Simulation summary

amorphous Si3N4 with 4.3 NH2 and 4.3 NH per nm², reaction [C5HF6O2]* + RuO4 → [C5HF6O2]O2RuO2* at a full inhibitor layer of hexafluoroacetylacetone (enol) (bound by Hhfac + NH2* → C5HO2F6* + NH3; 1.7 per nm²), 1.16 nm² cell | r2SCAN+rVV10 (remark: one patch of a glass that a learned potential made; the slab has a lower form) | shorter active C-O distance in the transition state 1.95 Å | longer reacting C-O distance at the transition state 2.08 Å
amorphous SiO$_2$ surface bearing 4.1 OH groups per nm², reaction [C6H4N3]* + RuO4 → [C6H4N3]O2RuO2* at a full inhibitor layer of benzotriazole (bound by benzotriazole + OH* → C6H4N3* + H2O; 2.1 per nm²), A = 1.45 nm² per cell | r2SCAN+rVV10 (remark: one patch of a glass that a learned potential made; the slab has a lower form) | shorter active C-O distance in the transition state 1.94 Å | longer reacting C-O distance at the transition state 2.09 Å